Task: estimate the TASK result for In2Ga2S3Se (space group P3m1, trigonal).
Answer: calculated band gap 2.2 eV

Task: estimate the PBEsol result for AgF (space group P63/mmc, hexagonal) (-2.4% (0001) biaxial strain) (remark: without LO-TO splitting).
Answer: highest zone-center phonon frequency 339 cm-1

Q: What does PBEsol give for Mg3Pd6Ag2Au (space group C2/m) (-0.8% biaxial strain in the (001) plane)?
A: The lowest optical phonon at the zone centre (negative if imaginary) is 56.35 cm⁻¹.

Task: estimate the LDA (VWN) result for Mo2RuRh3Si2 (space group I4mm, tetragonal) ([110] axis strained uniaxially by -2.4%).
Answer: calculated band gap 0.0 eV

Q: What does LDA give for double perovskite Sr2AlTaO6 (space group Fm-3m, cubic) (4 GPa)?
A: The calculated band gap is 3.7 eV.

Task: estimate the PET-OMAD-S (machine-learned potential) result for Hf2VMo2 (space group R-3m, rhombohedral) ([11-20] axis strained uniaxially by +1.2%).
Answer: lowest optical phonon at the zone centre (negative if imaginary) 121.6 cm⁻¹

Task: estimate the HSE03 result for Rh2Ni2Mg3In (space group Fmmm, orthorhombic) (-3% (100) biaxial strain).
Answer: density of states within about 0.2 eV of the Fermi level 0.203 states/eV per atom, energy relative to the unstrained cell 16.86 meV/atom and mean in-plane stress, positive in tension -6.141 GPa

Q: What does HSE06 give for Mg3Pt2AuGa3 (space group P-62m, hexagonal)?
A: The volume is 17 Å³/atom.

Task: estimate the r2SCAN result for Ga2Se2Te (space group I41md, tetragonal) (-3% (110) biaxial strain).
Answer: lowest optical phonon at the zone centre (negative if imaginary) 46.36 cm⁻¹

Task: estimate the PBEsol result for Mn2RhB2 (space group Cmmm) (remark: without LO-TO splitting).
Answer: highest zone-center phonon frequency 784 cm-1

Task: estimate the LDA result for Rb3KO2 (space group P-4m2, tetragonal).
Answer: hole mass (harmonic mean over directions) 2.710 m_e

Q: What does r2SCAN give for Au2GeSb (space group R3m)?
A: The density of states within about 0.2 eV of the Fermi level is 0.430 states/eV per atom, the mean Fermi velocity is 9.200 10⁵ m/s, the Drude plasma energy (mean over directions) is 7.087 eV, the Drude plasma energy (in the basal plane) is 6.970 eV, the Drude plasma energy (along c) is 7.317 eV and the resistivity times mean free path, ρλ (mean over directions) is 10.15 10⁻¹⁶ Ω m².

Task: estimate the r2SCAN result for HfCu2Al (space group P63/mmc, hexagonal).
Answer: density of states within about 0.2 eV of the Fermi level 0.305 states/eV per atom

Task: estimate the MACE-MPA-0 (machine-learned potential) result for ZnGe4O9 (space group C2).
Answer: formation energy -1.7 eV/atom

Task: estimate the HSE06 result for In4AlPBi4 (space group I-4m2, tetragonal).
Answer: density of states within about 0.2 eV of the Fermi level 0.035 states/eV per atom

Task: estimate the PBEsol result for FeMn3PtNi4 (space group Imm2, orthorhombic) (remark: not the ground state).
Answer: net magnetic moment 1.5 μB/atom